Computed values

[r2SCAN] BaRh3Ge6 [Cmcm, #63]: barium 5d density of states at the Fermi energy per eV per barium atom = 0.28, rhodium 4d density of states at the Fermi energy per eV per rhodium atom = 0.32, germanium 4s density of states at the Fermi energy per eV per germanium atom = 0.057, germanium 4p density of states at the Fermi energy per eV per germanium atom = 0.27
[r2SCAN] ZrTi2Ni3PdAs4 [Pm, #6]: ⟨V_Bader⟩(Zr) = 13.2 Å3, ⟨V_Bader⟩(Ti) = 10.5 Å3, ⟨V_Bader⟩(Ni) = 12.7 Å3, ⟨V_Bader⟩(Pd) = 18.6 Å3, ⟨V_Bader⟩(As) = 20.3 Å3